Computed values

Calculations on ZnIn₂Se₃ [R3m, rhombohedral] with hybrid DFT (HSE06) yield a theoretical band gap of 1.21 eV.
With r2SCANh, we obtain for Zn₃Si₂P₆H₄ [I4̄2d, tetragonal] a static dielectric constant of 8.6.
Calculations on NaMgAs [P4/nmm, tetragonal] (temperature: 300) with r2SCAN+rVV10 yield a lattice thermal conductivity in its best direction at 300 K by the Boltzmann equation in r2SCAN of 3.17 W/(m K), a mean lattice thermal conductivity with one isotope of each element at 300 K by the Boltzmann equation in r2SCAN of 2.74 W/(m K), a share of the heat-carrying phonons' scattering that is by four-phonon collisions at 300 K by the Boltzmann equation in r2SCAN of 17.5 %, a free path beyond which half of the heat is carried at 300 K by the Boltzmann equation in r2SCAN of 10.3 nm, a lattice thermal conductivity along a at 300 K by the Boltzmann equation in r2SCAN of 3.17 W/(m K) and a lattice thermal conductivity along b at 300 K by the Boltzmann equation in r2SCAN of 3.17 W/(m K).
Calculations on Ge3SiO8 [Immm] (carriers: electrons) with full matrix elements in PBEsol, on HSE06's bands yield an electron mobility from full matrix elements of 360 cm²/(V s).